{"formula": "3C-carborundum", "sg": "F-43m", "case": "substitutional fluorine on the carbon site, charge state +3, free-carrier scattering neglected, defect concentration 1 × 10²⁰ cm⁻³, T = 300 K, RTA", "xc": "HSE06 (partly with r2SCAN force constants) + T-matrix and Boltzmann transport", "remark": "the same calculation in r2SCAN missed its lab check on dopants that give free carriers; the defect's scattering is probably a little low; rough, as a distortion around the defect is nearly unstable", "phonon frequency (below which 50% of the heat is carried) [THz]": 4.2, "phonon mean free path (below which 50% of the heat is carried) [nm]": 290}
{"formula": "IGZO (ZnInGaO4)", "sg": "R3m", "case": "substitutional germanium on the indium site, ordered model, q = +1, n_def = 1×10²⁰ cm⁻³, T = 300 K, BTE-RTA without phonon-carrier scattering", "xc": "PBEsol (partly with r2SCAN force constants) + T-matrix and Boltzmann transport", "remark": "the same calculation in r2SCAN missed its lab check on dopants that give free carriers; the defect's scattering is probably a little low; the real, disordered material conducts heat much less well", "phonon frequency (below which 50% of the heat is carried) [THz]": 1.6, "phonon mean free path (below which 50% of the heat is carried) [nm]": 220}
{"formula": "aluminium nitride (AlN)", "case": "substitutional palladium on the aluminum site, neutral charge state, spin moment 3 μ_B, defect density 1×10²⁰ cm⁻³, within the RTA at 300 K", "xc": "HSE06 (partly with r2SCAN force constants) + T-matrix and Boltzmann transport", "remark": "the same calculation in r2SCAN missed its lab check; leaves out scattering by the defect's spin or reorientation", "phonon frequency (below which 50% of the heat is carried) [THz]": 6.1, "phonon mean free path (below which 50% of the heat is carried) [nm]": 66}
{"formula": "zinc-blende GaAs", "sg": "F-43m", "case": "Sr on Ga's site, charge -1, Sr relaxed off the site, no free-carrier scattering, 1e20 defects/cm³, 300 K, relaxation-time approximation", "xc": "r2SCAN + T-matrix and Boltzmann transport", "remark": "this method missed its lab check on dopants that give free carriers; the defect's scattering is probably a little low; rough, as an atom is too loosely held to be harmonic", "phonon frequency (below which 50% of the heat is carried) [THz]": 2.4, "phonon mean free path (below which 50% of the heat is carried) [nm]": 66}